First-principles data

Task: estimate the GW (G₀W₀@PBE) result for CsCl3 [No. 166].
Answer: calculated minimum vertical band gap 6.203 eV

Q: What does DFT-PBEsol give for AgCuO [P21/m]?
A: The calculated minimum vertical band gap is 0.588 eV.

Task: estimate the DFT-HSE06 result for NaSrSbCl6 [No. 149] (cell parameters taken from NaCaSbCl6).
Answer: calculated minimum vertical band gap 4.311 eV and harmonic mean of the directional hole effective masses 1.359 mₑ

Task: estimate the DFT-HSE06 result for Ca3Al3Si2TaO14 [P321].
Answer: calculated minimum vertical band gap 6.494 eV

Task: estimate the RS-DDH result for C28H16N2 [C2/c] (at 6 GPa).
Answer: calculated minimum vertical band gap 2.527 eV

Task: estimate the DFT-HSE06 result for AuPF6 [No. 225].
Answer: calculated minimum vertical band gap 3.258 eV

Task: estimate the HSE06+D3 result for Bi3SbSe2Te4 [Pm] (+2% biaxial strain in the (010) plane).
Answer: calculated minimum vertical band gap 0.706 eV

Q: What does WC give for LaScAl2O6 [No. 164]?
A: The calculated minimum vertical band gap is 3.746 eV.

Q: What does HSE06@PBE give for MgZnSe2 [No. 122]?
A: The calculated minimum vertical band gap is 2.955 eV.

Task: estimate the evGW@r2SCAN result for HfO2 [Pbcn] (-1.5% uniaxial strain along [001]).
Answer: calculated minimum vertical band gap 7.367 eV
Experimentally, unstrained HfO2 (phase not stated) has a smallest direct gap of 5.9 eV.

Q: What does r2SCAN+D3(BJ) give for W2TiS5Te [No. 8] ((001) in-plane biaxial strain of +0.5%)?
A: The calculated minimum vertical band gap is 0.446 eV.

Q: What does M05-2X give for MgZnS2 [No. 26] (under uniaxial strain of -3.6% in the [010] direction)?
A: The calculated minimum vertical band gap is 5.977 eV.

Q: What does r2SCAN+D3(BJ) give for C8H5ClN4 [No. 2] (at 3 gigapascals)?
A: The calculated minimum vertical band gap is 2.815 eV.

Task: estimate the DFT-HSE06 result for Si2GeSn [No. 10].
Answer: calculated minimum vertical band gap 0.391 eV

Q: What does PBE0 give for BaCu2S2 [I4/mmm] (-1.5% uniaxial strain along [110])?
A: The calculated minimum vertical band gap is 1.583 eV.
Experiment gives unstrained BaCu2S2 (α, Pnma) a band gap of 2.3 eV.

Q: What does revM11 give for C10H6F6N2O2 [No. 2] (at 2 gigapascals)?
A: The calculated minimum vertical band gap is 9.272 eV.